Simulation summary

Formula & Symmetry & System & Theory & Remark & Surface energy [J/m2] \\
\hline
TiAuZn2(110) & #216 & 4.4 Å thin film & rev-vdW-DF2 & doubtful: it includes the strain energy of another functional's geometry & 1.31 \\
Zr4Sn2CN(11-20) & #164 & 5.0 Å thin film & PET-OMAD-S (machine-learned potential) & - & 1.88 \\
TaMo2N3 & P-31m & (10-10) surface, 12.9 Å film & GAM & doubtful: it includes the strain energy of another functional's geometry & 2.11 \\
LiSnBr3(11-20) & #161 & 14.4 Å thin film & DFT (r2SCAN) & doubtful: it includes the strain energy of another functional's geometry & 0.16 \\
RuPt2Au(11-20) & #166 & 6.9 Å thin film & DFT (r2SCAN) & - & 2.01 \\
HfTi4MoN6(100) & #12 & 4.5 Å thin film & DFT (PBEsol) & - & 2.94 \\
Ca3Sn(10-11) & #194 & 8.2 Å thin film & DFT (PBEsol) & - & 0.88 \\
MgFeF4(001) & #15 & 3.6 Å thin film & r²SCAN+rVV10 & doubtful: it includes the strain energy of another functional's geometry & 0.69 \\